At the r2SCAN+U level, Mn3Fe(PO4)4 (space group Pm, no. 6) shows a gap slope with pressure of -2.5 meV/GPa, a calculated gap slope with log volume of 0.13 eV, a calculated least direct gap slope with log volume of 0.13 eV, a log moment slope with log volume of 0.14 and a hydrostatic bulk modulus of 54.6 GPa.